Simulation summary

- LiSn in P2/m, (110) surface plane, thickness t = 5.4 Å: DFT (LDA) E$_{vac}$ − E$_F$ 3.73 eV
- potassium, thin (001)-oriented layer, thickness of about 8 Å, with substitution of the outermost K by Li: PW91 E$_{vac}$ − E$_F$ 2.68 eV
- W$_2$MoSi$_6$ in C222, (001) surface plane, thickness t = 19.8 Å: r²SCAN+D3(BJ) E$_{vac}$ − E$_F$ 4.15 eV
- MnAu2 in I4/mmm, (001) surface, 17.2 Å film: DFT (PBEsol) E$_{vac}$ − E$_F$ 4.97 eV
- B1 lanthanum antimonide, (001) surface plane, thickness t = 13.1 Å: r²SCAN+D4 E$_{vac}$ − E$_F$ 3.87 eV
- Co$_2$Ni$_2$Cu in Immm, (001) surface plane, thickness t = 12.4 Å: DFT (PBEsol) E$_{vac}$ − E$_F$ 4.57 eV
- HfTaC$_2$ in P4/mmm, (110) surface plane, thickness t = 6.8 Å: DFT (PBE) E$_{vac}$ − E$_F$ 3.25 eV
- Ge$_5$SiAsP$_5$, $\mathrm{S_{P}}$ (site 2 of 5) in a sheet, S doping level: 10%: DFT (LDA) (remark: doubtful) E$_{vac}$ − E$_F$ 4.44 eV
- orthorhombic dinickel germanide, (010) surface plane, thickness t = 7.6 Å: DFT (r2SCAN) E$_{vac}$ − E$_F$ 4.87 eV
- indium arsenide, thin (001)-oriented layer, thickness of about 14 Å, with substitution of the outermost As by P: DFT (PBE) E$_{vac}$ − E$_F$ 4.51 eV
- TaHgS$_2$ in R-3m, (11-20) surface plane, thickness t = 9.9 Å: DFT (PBEsol) E$_{vac}$ − E$_F$ 4.94 eV
- HfZrSi$_2$, thin (100)-oriented layer, thickness: approx. 11 Å, indexing: ordered cell, substitution: Sc for outermost Zr: DFT (PBE) E$_{vac}$ − E$_F$ 3.56 eV
- Ni$_3$Fe, thin (111)-oriented layer, thickness of about 8 Å, with substitution of the outermost Ni by Pd: DFT (PBE) E$_{vac}$ − E$_F$ 5.11 eV
- CoTe2 in Pa-3, (110) surface, 8.9 Å film: DFT (LDA) E$_{vac}$ − E$_F$ 4.93 eV
- C49 hafnium disilicide, (001) surface plane, thickness t = 7.3 Å: DFT (r2SCAN) E$_{vac}$ − E$_F$ 4.34 eV; vs measured: HfSi2 (Cmcm): work function = 4.51 eV (298 K)
- nickel trialuminide in C2/m, (010) surface plane, thickness t = 6.9 Å: DFT (LDA) E$_{vac}$ − E$_F$ 4.27 eV
- NiTeSe in P3m1, (11-20) surface plane, thickness t = 7.4 Å: DFT (PBEsol) E$_{vac}$ − E$_F$ 4.82 eV
- RuNiSi$_2$ in P2$_1$, (001) surface plane, thickness t = 13.7 Å: DFT (PBEsol) E$_{vac}$ − E$_F$ 4.51 eV
- SrCu2Ge2 in I4/mmm, (100) surface, 6.3 Å film: DFT (PBEsol) E$_{vac}$ − E$_F$ 3.94 eV
- ZrTiN$_2$ in R-3m, (10-10) surface plane, thickness t = 4.5 Å: RPBE E$_{vac}$ − E$_F$ 3.25 eV
- ScAu$_2$In, thin (110)-oriented layer, thickness of about 7 Å, with substitution of the outermost Au by Pd: AM05 E$_{vac}$ − E$_F$ 3.66 eV
- IrPd$_2$NiGe$_2$ in P-4m2, (001) surface plane, thickness t = 12.9 Å: DFT (PBE) E$_{vac}$ − E$_F$ 4.61 eV
- SnBi in I-4m2, (100) surface plane, thickness t = 12.4 Å: DFT (LDA) E$_{vac}$ − E$_F$ 4.32 eV
- Nb$_2$AsP in Imm2, (010) surface plane, thickness t = 5.1 Å: DFT (PBEsol) E$_{vac}$ − E$_F$ 4.46 eV